Within DFT (PBEsol), zinc and silicon co-doped GaN, hexagonal BN-like polymorph with planarity enforced, 16.7% and 16.7% of cation sites respectively (in-plane lattice fixed to that of wurtzite (0001) at -2% biaxial strain, one Ga₃₂Zn₈Si₈N₄₈ special quasirandom structure) (remark: not checked against measurements) is found to have an energy relative to the wurtzite film of 604.6 meV per formula unit.
outward diffusion of Cl at the Al-terminated γ-TiAl(110) surface (indices of the four-atom cell, 1.5 Cl atoms/nm², from its most stable site up to 2.15 Å deep to that on the surface) was studied in BEEF-vdW + harmonic transition-state theory on rescaled rev-vdW-DF2 geometries and vibrations (remark: not checked against measurements; metastable, as a structure with a displaced host atom lies lower; the saddle leads to a state with a displaced host atom), where its log10 of the rate constant in s⁻¹ (200 °C) equals 11.8, its log10 of the rate constant in s⁻¹ (300 °C) equals 12.1 and its log10 of the rate constant in s⁻¹ (400 °C) equals 12.3.
Within r2SCAN + T-matrix and Boltzmann transport, an Al substitutional on In (Al_In) in ZnInGaO₄ (#160) (ordered structure, neutral charge state, defect concentration 1×10²⁰ cm⁻³) (remark: this method missed its lab check; the real, disordered material conducts heat much less well) is found to have a mean phonon-defect scattering rate from the force-constant change alone (1.5 THz) of 0.35 ns⁻¹.
an O vacancy near the interface of Al2SiO5 on GaN(0001) (3.0 Å into the amorphous Al2SiO5 from interface 1, the Ga face, (0001), of GaN against Al2SiO5, total charge 0, reaction: the O vacancy + H2 → 2 H on its cations) was studied in HSE06 hybrid DFT (remark: one path at one site in one model; may include a change elsewhere in the stack; not checked against measurements), where its forward barrier equals 0.79 eV, its reverse barrier equals 1.34 eV and its reaction energy (final less initial state) equals -0.55 eV.